{"formula": "β-Si3N4", "sg": "P63/m", "case": "-2.4% biaxial strain in the (10-10) plane", "xc": "RPBE", "energy relative to the unstrained cell [meV/atom]": 18.22, "mean in-plane stress, positive in tension [GPa]": -11.63}
{"formula": "orthorhombic ordered W₀.₇₅Mo₀.₂₅S₂", "sg": "Imm2", "case": "+3% shear strain between [001] and [010]", "xc": "GFN1-xTB (tight binding)", "energy relative to the unstrained cell [meV/atom]": 0.523, "shear stress [GPa]": 0.311}